Computed values

At the transition-state theory on r²SCAN+rVV10 level, the reaction HfCp2Me2 → C12H15Hf* + H* (by C-H scission; HfCp2Me2 = bis(cyclopentadienyl)dimethylhafnium) on clean TiSi2(001) with the C54 structure (in-plane cell area 1.57 nm², pressure of the gas 10 Pa) (remark: this method missed its lab check on sticking probabilities; a lower, reacted state exists; other bonds change too; the slab has a lower form) shows a log10 of the reverse rate constant in s⁻¹ (250 °C) of 12.3. At the r²SCAN level, an O atom (bonded to 2 In, 1 Ga and 1 Zn; 3.21 Å from the defect) at an O vacancy holding one H (charge +1; as H on metal; the missing O was bonded to 2 Ga and 1 Zn; nearest metals Zn at 2.2 Å, Ga at 2.2 Å, Ga at 2.4 Å, Zn at 2.8 Å and Ga at 3.2 Å) in amorphous InGaZnO4 (remark: such values missed their lab check; a learned potential made the glass) shows a quadrupole coupling C_Q of ¹⁷O of 2.18 MHz and a field-gradient asymmetry η of 0.49. At the transition-state theory on rev-vdW-DF2//r²SCAN+rVV10 level, the reaction Al (adatom) + Si (top layer) → Al (top layer) + Si (adatom) (an adatom's exchange into the top layer) on clean Si(001)-(2×1) under −1.5% biaxial strain (surface supercell of 2.29 nm²) (remark: not checked against measurements; a lower path may exist) shows a log10 of the rate constant of crossing the barrier in s⁻¹ (400 °C) of 2.0, a log10 of the rate constant of crossing the barrier in s⁻¹ (600 °C) of 4.5, a log10 of the rate constant of crossing the barrier in s⁻¹ (800 °C) of 6.1 and a log10 of the rate constant of crossing the barrier in s⁻¹ (1000 °C) of 7.2. According to r²SCAN + dilute-defect thermodynamics, cubic Al3Lu [#221] (0.2 atomic percent excess lutetium) (remark: this method missed its lab check on diffusion in compounds) has an effective activation energy at 300 °C of diffusion by the Al vacancy, formation plus migration of 1.68 eV, an effective activation energy at 300 °C of diffusion by the Lu antisite-vacancy pair, formation plus migration of 1.70 eV and an effective activation energy at 300 °C of diffusion by the Al interstitial, formation plus migration of 2.71 eV. According to RPBE//r²SCAN+rVV10, the reaction Cl* → Cl(g) (desorption of a radical) at a surface In atom on otherwise bare InP(001)(2×4) mixed-dimer surface (one P neighbor left uncapped, A_cell = 2.77 nm²) (remark: not checked against measurements) has a desorption energy of 2.63 eV. According to LAK on r²SCAN geometries, an In atom (bonded to 6 O; 3.43 Å from the defect) at an O vacancy (charge +2; the missing O was bonded to 3 In; nearest metals In at 1.9 Å, In at 2.1 Å, In at 2.6 Å, Zn at 2.9 Å and Zn at 3.3 Å) in amorphous In-Zn oxide (In:Zn = 1:1) (remark: such values missed their lab check, which had only other elements; a learned potential made the glass) has a quadrupole coupling C_Q of ¹¹⁵In of 191 MHz. At the PBE0-D3(BJ) on r²SCAN+rVV10 geometries level, the reaction Si-O + H2 → Si-H + H-O of one molecule with one Si-O bond in PSG with a 1:8 P:Si atomic ratio (modeled as Si32P4O74) (single 1.63 Å bond picked for low TS energy, attacked Si 4-fold coordinated by O, leaving O 2-fold coordinated by Si, bond angle at that O 132°) (remark: not checked against measurements; the glass is a bond-switching model) shows an energy of the molecule beside the bond before it reacts (relative to the free gas and the empty glass) of -0.15 eV. At the r²SCAN ΔSCF level, a Ga atom (with a share of the trapped electrons; neighbours O at 1.86, 1.87 and 1.89 Å; nearest metal Ga at 2.40 Å; 2.95 Å from the defect) at interstitial H (charge -1; as a hydroxyl; nearest metals Zn at 2.6 Å, In at 2.6 Å, In at 2.7 Å, Ga at 3.0 Å and Ga at 3.1 Å) in amorphous In-Ga-Zn-O (In:Ga:Zn = 1:3:2) (remark: not checked against measurements; a learned potential made the glass; metals trap two of the electrons, and in HSE06 such forms are almost never as stable as charge +1; without the cell's charged background, about 0.2 eV higher per unit of positive charge) shows a core-level Ga 2p binding-energy shift (relative to its element's mean in the defect-free film) of -0.59 eV. According to ωB97M-V/SMD//B3LYP-D4 with no outer waters, the aqueous species CrO3Cl2²⁻ (TBP geometry, singlet) has a lowest Wiberg bond order from Cr to Cl of 0.37, a highest Wiberg bond order from Cr to Cl of 0.38 and a Wiberg bond order from Cr to oxo of 1.57. At the PBE0-D3(BJ)//ωB97X-D3(BJ) level, the gas-phase dissociation B(iPr)Cl2 → BCl2 + iPr (remark: not checked against measurements) shows a bond dissociation energy at 0 K of 4.04 eV. According to r²SCAN, non-polar orthorhombic Hf0.5Zr0.5O2 (space group Pbcn) co-doped with 12.5 cat.% Y and 12.5 cat.% Ta (fully relaxed, single Hf12Zr12Y4Ta4O64 SQS) (remark: not checked against measurements) has a shortest edge of the pseudocubic cell of 4.967 Å, a middle edge of the pseudocubic cell of 5.244 Å and a longest edge of the pseudocubic cell of 5.742 Å. At the r²SCAN ΔSCF on r²SCAN+rVV10 geometries level, a Cl atom (bonded to Ti; one of 2 alike) of intact adsorbed TiCl4 on hydroxylated monoclinic HfO2(-111), with 2.3 terminal OH and 2.3 bridging OH per nm² (coverage 0.76 per nm²) (remark: not checked against measurements; a bond of the surface opens) shows a core-level Cl 2p3/2 binding-energy shift (relative to Cl bonded to Ti in gaseous TiCl4) of -2.33 eV, an initial-state part of the Cl 2p3/2 shift (relative to Cl bonded to Ti in gaseous TiCl4) of -1.09 eV and a final-state (screening) part of the Cl 2p3/2 shift (relative to Cl bonded to Ti in gaseous TiCl4) of -1.24 eV. According to ωB97M-V//ωB97X-D3(BJ), the gas-phase dissociation CF3C≡CH⁺ → CF2CCH⁺ + F (parent molecule: 3,3,3-trifluoropropyne) (remark: not checked against measurements) has a dissociation energy at 0 K of 1.46 eV. According to r²SCAN+rVV10, monoclinic (P21/c) ZrO2 with La on 3.12% of the cation sites and Nb on 3.12% of the cation sites (stress-free, one quasi-random Zr30LaNbO64 cell) has a mean Bader charge of La of 2.14 e, a mean Bader charge of Zr of 2.68 e, a mean Bader charge of Nb of 2.87 e and a mean Bader charge of O of -1.34 e. According to rev-vdW-DF2, *RhCl(CO)2 → *Rh(CO)2 + *Cl on NH*-precovered Rh(111), 6.0 NH* nm⁻² (A = 1.01 nm²) (remark: this method missed its lab check on clean surfaces' barriers; the barrier may be too high, as the path starts above the reactants' lowest state; the saddle has no imaginary mode on a rigid slab) has an energy of the transition state relative to the gas-phase reactant of -2.46 eV and an energy of the transition state less that on the clean surface, both relative to the gas of 0.88 eV. According to PBEsol + Boltzmann transport with a constant mean free path, NiTe [R-3m] (r2SCAN structure) (remark: not checked against measurements; without dispersion, so weakly bound layers or chains may lie too far apart) has a transverse orbital magnetoresistance Δρ/ρ (averaged over three axes, with field times mean free path at 100 T nm) of 0.57 %, a transverse orbital magnetoresistance Δρ/ρ (averaged over three axes, with field times mean free path at 1000 T nm) of 20 %, a longitudinal orbital magnetoresistance Δρ/ρ (averaged over three axes, with field times mean free path at 100 T nm) of 0.23 % and a longitudinal orbital magnetoresistance Δρ/ρ (averaged over three axes, with field times mean free path at 1000 T nm) of 7.9 %. According to PBEsol ΔSCF on r²SCAN+rVV10 geometries, a surface Co atom (bonded to 9 Co, and to Cl of the adsorbate; 0.1 Å above the adsorbate-free surface's top heavy atom; one of 3 alike) beside reacted SiHCl3 (split into Cl2Si (on Co), H (on Co) and Cl (on Co)) on bare Co(0001) (coverage 1.19 per nm²) (remark: its lab check passed, but had no case like this; other products may be lower; about the mean of a spin-split line) has a core-level Co 2p3/2 binding-energy shift (relative to the substrate's own line) of -0.22 eV. According to rev-vdW-DF2, the decomposition of surface-bound CF3 to surface-bound CF2 and fluorine adatom on Mo(110) (remark: this method missed its lab check; further bonds break past the saddle) has an activation barrier from the adsorbed reactant of 0.09 eV. According to transition-state theory on optB88-vdW//r²SCAN+rVV10, the reaction [C2H5O]* + MoCl5 → Cl* + [C2H5O]MoCl4 at a full inhibitor layer of ethanol (bound by EtOH + OH* → C2H5O* + H2O; 5.6 per nm²), less one molecule per cell, on Cu2O(100) with bridging OH at an areal density of 5.6/nm², standing in for copper's native oxide (in-plane cell area 1.43 nm², pressure of the gas 10 Pa) (remark: not checked against measurements; from a constrained structure, not a true saddle; in the adsorbed product the ligand only bridges to the surface; other bonds change too; with estimated vibrations) has a log10 of the net rate per site in s⁻¹, ignoring competing reactions (250 °C) of 4.1, a log10 of the net rate per site in s⁻¹, ignoring competing reactions (400 °C) of 4.1 and a log10 of the net rate per site in s⁻¹, ignoring competing reactions (550 °C) of 3.8. At the CCSD(T)//ωB97X-D3(BJ) level, the dissociative attachment process e + GeHBr3 → H + GeBr3⁻ in the gas phase (remark: not checked against measurements) shows a thermochemical threshold energy at 0 K of -0.63 eV. According to LAK on r²SCAN geometries, a Ga atom (neighbours O at 1.81, 1.81, 1.83 and 1.88 Å; nearest metal Zn at 2.93 Å; 2.37 Å from the defect) at interstitial H (charge +1; as a hydroxyl; nearest metals Ga at 2.4 Å, Ga at 2.5 Å, Ga at 2.5 Å, Zn at 2.6 Å and Zn at 2.7 Å) in amorphous Ga-Zn oxide (Ga:Zn = 1:1) (remark: such values missed their lab check; a learned potential made the glass) has a quadrupole coupling C_Q of ⁷¹Ga of 15.5 MHz and a field-gradient asymmetry η of 0.75. At the transition-state theory on HSE06-D3(BJ)//r²SCAN+rVV10 level, the reaction O-H* + SiMe3(NEt2) → O-SiMe3* + HNEt2 (SiMe3(NEt2) = (diethylamino)trimethylsilane) on methylated amorphous SiO2 (a model of SiOCH), with 2.8 Si-CH3 and 1.4 OH per nm² (1.45 nm² cell, gas at 10 Pa) (remark: r2SCAN+rVV10 missed its lab check on sticking probabilities; one patch of a glass that a learned potential made; the slab may have a lower form) shows a Arrhenius activation energy of the reaction from the adsorbed state (250 °C) of 0.59 eV, a log10 of the rate constant of the reaction from the adsorbed state in s⁻¹ (250 °C) of 6.0, a log10 of the reverse rate constant in s⁻¹ (250 °C) of -0.7 and a log10 of the reaction probability per collision (250 °C) of -4.9. At the ωB97M-V/SMD//B3LYP-D4 with no outer waters level, the aqueous conversion of [Co(NH3)4(H2O)2]²⁺ (octahedral, quartet) to [Co(NH3)4(H2O)2]²⁺ (octahedral, doublet) (remark: not checked against measurements) shows a standard Gibbs energy change at 25 °C of 31.0 kJ/mol. At the r²SCAN + transition-state theory with a kT/h prefactor level, a regular O atom near the interface of amorphous HfO2 on amorphous InGaZnO4 (2.8 Å into the amorphous InGaZnO4 from interface 2, total charge +1, reaction: O-H → H on another O, sought towards the channel's middle) (remark: one path at one site in one model; not checked against measurements) shows a log10 of the zero-point-corrected forward rate per second (at 125 °C) of 7.8 and a log10 of the zero-point-corrected forward rate per second (at 400 °C) of 10.1. At the a collision-limit estimate on ωB97M-V//PBE0-D3(BJ) level, the gas-phase reaction TiCp(NEt2)3 → TiCp(NEt2)2 + NEt2 (remark: not checked against measurements) shows a log10 of an upper bound on the high-pressure rate constant in s⁻¹ (200 °C) of -5.5, a log10 of an upper bound on the high-pressure rate constant in s⁻¹ (300 °C) of -0.8 and a log10 of an upper bound on the high-pressure rate constant in s⁻¹ (400 °C) of 2.4. According to scalar-relativistic LDA, an isolated neutral Co–Ni atom pair (zero of energy at infinitely separated atoms, lowest electronic state obtained) (remark: not checked against measurements) has an interaction energy (1.2 Å apart) of 20.58 eV, an interaction energy (1.3 Å apart) of 10.46 eV, an interaction energy (1.4 Å apart) of 4.319 eV, an interaction energy (1.5 Å apart) of 0.632 eV, an interaction energy (1.6 Å apart) of -1.527 eV and an interaction energy (1.8 Å apart) of -3.361 eV. According to r²SCAN+rVV10, the band of the Si-H stretch of SiH bonded to three Si (one mode per cell) at the reacting site before the step Si-H* + BCl3 → Si-BCl2* + HCl on Si(100)-(2×1), with one H on each dimer atom (1.2 nm² cell) has a harmonic wavenumber of 2156 cm-1, an anharmonic wavenumber (Morse estimate) of 2075 cm-1 and a harmonic wavenumber with D in place of H of 1551 cm-1. According to HSE, substitutional iron on the aluminum site (Fe_{Al}) in B3 aluminium arsenide (Δμi = 0 for all elements, relative to the elemental phases) (remark: a hybrid suits this metal reservoir poorly; not checked against measurements) has a formation energy with Fermi level in mid gap of 1.47 eV, a most stable charge with Fermi level in mid gap of -1 e, a formation energy with Fermi level at valence band top (charge 0) of 1.67 eV and a formation energy with Fermi level at valence band top (charge -1) of 2.52 eV. According to LAK + Landauer transport, the asymmetric 43.2° grain boundary (5 -8 4)/(-10 -2 1) (Σ35) in fcc Cu (remark: the same calculation in r2SCAN missed its lab check; a form of nearly equal energy has another resistance) has a specific resistance of 0.184 fΩ m², a mean electron reflection probability of 17.2 % and a Landauer conductance per area of 0.9335 ×10¹⁵ S/m². According to transition-state theory on rev-vdW-DF2//r²SCAN+rVV10, the reaction N-H* + N-GaMe2* → (N)2GaMe* + CH4 (later ligand exchange; following N-H* + GaMe3 → N-GaMe2* + CH4; the grafted Ga is bonded to one N and one NH2 of the surface) on GaN(10-10) surface with every top-layer Ga capped by one NH2 and every top-layer N capped by one H (surface supercell of 0.99 nm²) (remark: r2SCAN+rVV10 missed its lab check on barriers; a lower path may exist) has a log10 of the rate constant of crossing the barrier in s⁻¹ (100 °C) of -8.6, a log10 of the rate constant of crossing the barrier in s⁻¹ (200 °C) of -4.1, a log10 of the rate constant of crossing the barrier in s⁻¹ (300 °C) of -1.2 and a log10 of the rate constant of crossing the barrier in s⁻¹ (400 °C) of 0.9. At the optB88-vdW//rev-vdW-DF2 level, the reaction Ru(cymene)(chd)* + O* → Ru(cymene)* + cyclo[CH(O)CH2CH2CHCHCH]* on Ru(10-15) (chd: 1,3-cyclohexadiene, cymene: p-cymene) (remark: this method puts whole depositions too far uphill) shows a reaction energy (each species adsorbed separately) of 0.48 eV. At the ωB97M-V//PBE0-D3(BJ) level, the gas-phase reaction W(NtBu)2(NMe2)2 → W(NtBu)2(NMe2) + NMe2 (remark: not checked against measurements) shows a bond dissociation enthalpy at 298 K of 344.5 kJ/mol, a Gibbs energy of reaction at 298 K and 1 bar of 285 kJ/mol, a Gibbs energy of reaction at 500 K and 1 bar of 244 kJ/mol and a Gibbs energy of reaction at 700 K and 1 bar of 203 kJ/mol.